- reduced-density amorphous InGaZnO4 (ρ = 5.53 g cm⁻³), In atom (bonded to 6 O at 2.06 to 2.40 Å), pristine, quenched model 6: r2SCAN with semicore states (remark: such values missed their lab check, which had only other elements; a learned potential made the glass) ¹¹⁵In nuclear quadrupole coupling constant (C_Q) 226 MHz
- gas-phase oxidative addition Rh(EtCp) + NH3 → RhH(EtCp)(NH2): transition-state theory with Eckart tunneling on ωB97M-V//ωB97X-D3(BJ) (remark: this method missed its lab check on rates; needs a change of spin, so may be far slower; may be far slower at low pressure) log10 of the per-collision reaction efficiency for the triplet channel at 100 °C in the high-pressure limit -8.1, log10 of the per-collision reaction efficiency for the triplet channel at 200 °C in the high-pressure limit -7.4, log10 of the per-collision reaction efficiency for the triplet channel at 300 °C in the high-pressure limit -6.8, log10 of the per-collision reaction efficiency for the triplet channel at 400 °C in the high-pressure limit -6.5
- gas-phase reaction BiH2(NHMe) → BiH + MeNH2: PBE0-D3(BJ) (remark: not checked against measurements; the products need a change of spin) single-step barrier height in enthalpy at 298 K 139.3 kJ mol⁻¹, entropy change from reactants to transition state at 298 K and 1 bar, one step 0 J/(mol K)
- bare silicon (001) surface with a 2×1 reconstruction, band of the umbrella of SiH3 bonded to Si (mixed with the wag of SiH2 bonded to C and Si; one mode per cell) at the reacting site after the step Si2H6(g) → Si2H5* + H* (at the two atoms of one dimer (bare Si and bare C)), 2.4 nm² surface cell: rev-vdW-DF2 (remark: not checked against measurements; the product may have lower forms) IR intensity per cell with the field normal to the surface 0.3 km/mol
- O_i in a-In-Ga-O (In:Ga = 1:1), at a site where it rests at charge 0 as a peroxide ion, with O bonded to Ga at 1.93 Å, and O bonded to Ga at 1.87 Å, Ga at 1.91 Å, Fermi level at the conduction band minimum, against ½O2: HSE06 (relaxed in HSE06) (remark: a learned potential made the glass; not checked against measurements, and a related check on crystals missed; one site in one model) E_f (q = 0) 1.38 eV, E_f (q = -1) 0.54 eV, E_f (q = -2) -0.66 eV
- single Al adatom on the Al(110) surface: transition-state theory on RPBE with r2SCAN+rVV10's prefactor (remark: the same calculation in r2SCAN+rVV10 missed its lab check on barriers) adatom hop rate per path along the easy diffusion direction at 25 °C 2000 s⁻¹, adatom hop rate per path along the easy diffusion direction at 100 °C 150000 s⁻¹, adatom hop rate per path along the easy diffusion direction at 250 °C 2.1e+07 s⁻¹, adatom hop rate per path along the easy diffusion direction at 400 °C 3.3e+08 s⁻¹
- W2C (space group P-31m), Ni solute, rich limits from the elemental reference phases or the onset of spontaneous vacancy formation, neglecting secondary compound phases: r2SCAN (remark: this method missed its lab check) Q (V_W mechanism, equilibrium, W-rich, from the most stable site) 3.95 eV, C-rich equilibrium activation enthalpy of diffusion via V_W, with its most stable site as the zero of energy 3.91 eV
- gaseous COS⁺, doublet, cation of: carbonyl sulfide: ωB97X-D3(BJ) ω_1 (harmonic, 4 modes in ascending order) 418 cm^-1, ω_2 (harmonic, 4 modes in ascending order) 477 cm^-1, ω_3 (harmonic, 4 modes in ascending order) 726 cm^-1, ω_4 (harmonic, 4 modes in ascending order) 2211 cm^-1
- wurtzite BeO (space group P6_3mc), point defect Co(Be): r2SCAN with HSE06 band edges (remark: less sure for a partly filled d or f shell; the carriers may be the host's own; a charge may not be stable; the host's gap may be too narrow; this method missed its lab check) (2+/1+) level relative to the valence band maximum 0.57 eV, (2+/1+) level's depth below the conduction band minimum 8.99 eV
- Ru(CH2C(CH)CH2) fragment adsorbed on the (10-15) surface of ruthenium: RPBE//rev-vdW-DF2 (remark: the same calculation in rev-vdW-DF2 missed its lab check) energy of formation from Ru(s), CH4(g) and H2(g) 4.41 eV
- amorphous phase of In-Ga-Zn-O with 2:2:1 cation stoichiometry, O atom (bonded to 3 In; to 4 In without the defect; 3.34 Å from the defect) at interstitial H (charge -1; as a hydroxyl; nearest metals In at 2.5 Å, In at 2.7 Å, Ga at 2.8 Å, In at 2.8 Å and In at 2.9 Å): r2SCAN (remark: not checked against measurements; a learned potential made the glass; metals trap two of the electrons, and in HSE06 such forms are almost never as stable as charge +1; without the cell's charged background, about 0.2 eV higher per unit of positive charge; with the core hole its sign may differ) O 1s binding energy shift in the initial-state approximation, relative to the O mean in the pristine film -0.65 eV, ΔEB(O 1s, initial state) with respect to the same site in the defect-free cell -0.85 eV
- HCl adsorbed on diamond(111), with one H on each top C atom, coverage 1.14 per nm², intact: rev-vdW-DF2//r2SCAN+rVV10 (remark: not checked against measurements) E_ads (negative for stable adsorption) -0.12 eV
- A-type La2O3, point defect C(O), charge -1, spin 1/2, on the O site with 6 La at a mean 2.73 Å, about D3d symmetry, nucleus: C with 6 La at 2.73 to 2.74 Å, part of the defect and with the most spin: r2SCAN on HSE06 geometries (remark: in a test radical the isotropic part was over 25% off the all-electron value) isotropic ¹³C hyperfine coupling constant 77.9 MHz, dipolar ¹³C hyperfine coupling constant T (A∥ = a_iso + 2T) 57.0 MHz
- aqueous half-reaction [Cr(OH)2(H2O)4]⁺ + H⁺ + e⁻ ⇌ [Cr(OH)(H2O)4]⁺ + H2O: ωB97M-V/SMD//B3LYP-D4 with 12 explicit outer waters (remark: the method's mean absolute error on like measurements is 0.19 V) standard electrode potential relative to the standard hydrogen electrode (SHE) -0.35 V
- amorphous phase of In-Ga-Zn-O with 2:1:1 cation stoichiometry, O atom (neighbours Ga at 1.89 Å (which has 3 O), Zn at 1.98 Å (4 O), In at 2.09 Å (5 O); 2.6 Å from the defect) at an O vacancy (charge 0; the missing O was bonded to 2 In and 1 Ga; nearest metals Ga at 1.6 Å, In at 1.7 Å, In at 2.2 Å, Zn at 3.8 Å and In at 3.9 Å): HSE06 on r2SCAN geometries (remark: such values missed their lab check; a learned potential made the glass) ¹⁷O C_Q 6.05 MHz, electric field gradient asymmetry parameter 0.61
- free-standing α-Ga2O3 in the corundum structure (R-3c, (0001) slab, thickness = 10 cation layers), hkl relative to a 5.0 Å × 5.0 Å × 13.4 Å cell, unpassivated: r2SCAN+rVV10 (remark: not checked against measurements) average bond length d_avg of surface O coordinated to 3 metal atoms 1.89 Å, mean Bader charge of 3-coordinate oxygen at the surface -1.26 e
- the aqueous cleavage of the Si-F bond of Si(SiH3)3-F (a cluster model of silicon after a halogen's etch) by OH⁻, 1 further explicit water, etchant at 1 mol/L, associative path: DLPNO-CCSD(T)/CBS//B3LYP-D4 plus ωB97M-V/SMD solvation (remark: this method missed its lab check; rough, as its top isn't a saddle; with so few waters the separated reactants lie too high, so the etchant seems too reactive) free energy of activation ΔG_act (25 °C, max. rise from reactants or any prior minimum) 33.0 kJ mol⁻¹, common logarithm of the transition-state theory (TST) rate per bond per second in 1 molar etchant at 25 °C 7.0
- Si-H bond oxidation by HOCl in aqueous solution (Si cluster model SiH(SiH3)2-H), single-step oxidation in 1 M etchant, 3 extra water molecules treated explicitly: r2SCAN-D4/SMD//B3LYP-D4 (remark: this method missed its lab check; B3LYP-D4 and ωB97M-V disagree, so the saddle may be misplaced) free energy of activation ΔG_act (25 °C, max. rise from reactants or any prior minimum) 85.7 kJ mol⁻¹, common logarithm of the transition-state theory (TST) rate per bond per second in 1 molar etchant at 25 °C -2.2
- fluorinated (110) surface of rutile SnO2 bearing 9.3 F atoms per nm², top Sn atom (originally bonded to 5 O and 1 F) carrying 2 H (the surface has 2 F fewer), 1.29 nm² supercell: r2SCAN+rVV10 (remark: a state may be metastable; sensitive to the slab's thickness) Bader partial charge on the tin atom 2.22 e, overall QTAIM (Bader) charge of the ligands -0.71 e, outward atomic displacement of Sn 0.02 Å, shortest Sn–surface bond length 2.03 Å, number of surface atoms still bonded to the Sn atom 4
- amorphous In-Ga-O with In:Ga = 3:1, O atom (bonded to 3 In; 2.55 Å from the defect) at an O vacancy holding one H (charge -1; as H on metal; the missing O was bonded to 3 In and 1 Ga; nearest metals Ga at 1.3 Å, In at 1.7 Å, In at 2.6 Å, In at 2.6 Å and In at 3.7 Å): HSE06 on r2SCAN geometries (remark: such values missed their lab check; a learned potential made the glass; metals trap two of the electrons, and in HSE06 such forms are almost never as stable as charge +1) ¹⁷O C_Q 6.14 MHz
- Rh(111) with a terrace Cl density of 6.0 per nm², etch step *RhCl + *Cl → RhCl2(g) (the Rh is an adatom, and takes Cl from the terrace), 0.99 nm² supercell: rev-vdW-DF2//r2SCAN+rVV10 (remark: not checked against measurements; another form of the site takes a further ligand with no barrier; its electronic state is in doubt; other bonds change too; r2SCAN+rVV10's magnetism here may be an artefact) energy barrier from the start of the reaction path 0.83 eV, reverse activation barrier relative to the adsorbed products 0.09 eV
- amorphous phase of In-Ga-Zn-O with 2:3:1 cation stoichiometry, Ga atom (bonded to 4 O; 2.08 Å from the defect) at an O vacancy holding one H (charge -1; as H on metal; the missing O was bonded to 1 In, 2 Ga and 1 Zn; nearest metals Zn at 1.5 Å, Ga at 1.8 Å, Ga at 2.1 Å, Zn at 2.6 Å and In at 3.6 Å): HSE06 on r2SCAN geometries (remark: such values missed their lab check; a learned potential made the glass; metals trap two of the electrons, and in HSE06 such forms are almost never as stable as charge +1; the sign means little, as η is near 1) gallium-71 quadrupolar coupling C_Q -26.1 MHz
- P42/nmc tetragonal HfO2 containing 6.25% yttrium and 6.25% niobium on the metal sites, on a (001) polar-phase template at -2% epitaxial strain, in its own energetically favored orientation, one Hf28Y2Nb2O64 quasirandom configuration: r2SCAN+rVV10 (remark: the tetragonal cell is distorted, and is tetragonal only on average) cell volume divided by the number of cation sites 33.21 Å3, mean biaxial stress (tension positive) -5.2 GPa
- (2×2)-O_fcc/Ir(111) at θ_O = 0.25, B atom (bonded to 3 H, and to 3 Ir of the surface) of intact adsorbed BH3, surface coverage 0.98 nm⁻²: PBEsol ΔSCF on r2SCAN+rVV10 geometries (remark: not checked against measurements; at best metastable, as a reacted form is lower) B 1s chemical shift from boron bonded to 3 H in the free BH3 molecule, vacuum-referenced by adding the adsorbate-free surface's work function -3.12 eV